DFT results

Q: What does hybrid DFT (HSE06) give for the Re_Mo defect (next to 12 Al) in Al5NiMo2 (space group P4/mmm) (substituted fraction x = 1/8)?
A: The density of states N(E) averaged over approximately E_F ± 0.4 eV is 0.304 states/eV per atom.

Task: estimate the DFT (LDA) result for InBiSb (space group P63/mmc).
Answer: density of states N(E) averaged over approximately E_F ± 0.4 eV 0.538 states/eV per atom

Task: estimate the DFT (LDA) result for the Al_Mo^{0} defect (site 3 of 3) in Al2Mo3NbC2 (space group P3m1) (supercell size: 32 atoms, reference: pure elements) (remark: doubtful: it includes the strain energy of another functional's geometry).
Answer: E_f 1.05 eV

Task: estimate the MS2 result for the V_Al^{0} defect in AlMg3B8 (space group P6/mmm) (supercell size: 48 atoms, reference: pure elements) (remark: doubtful: it includes the strain energy of another functional's geometry).
Answer: E_f 1.85 eV

Task: estimate the DFT (r2SCAN) result for the (1 1 0) face of AuRuTa (space group I4mm) (film thickness 11.7 Å).
Answer: specific surface energy 2.06 J/m^2

Task: estimate the hybrid DFT (HSE06) result for the (1 0 0) face of NiS2 (space group Pnnm) (film thickness 13.6 Å).
Answer: density of states N(E) averaged over approximately E_F ± 0.2 eV 0.569 states/eV per atom

Q: What does hybrid DFT (HSE06) give for the V_Al^{0} defect (site 1 of 2) in AlGaIn2Sb4 (space group Pm) (supercell size: 32 atoms, reference: pure elements) (remark: doubtful: it includes the strain energy of another functional's geometry)?
A: The E_f is 3.15 eV.

Task: estimate the DFT (LDA) result for the Mn_Sb defect (3-fold site) in Sb2AsS2 (space group C2/m) (substituted fraction x = 1/12).
Answer: total spin moment per cell 4 μB and largest atomic spin magnetic moment 3.975 μB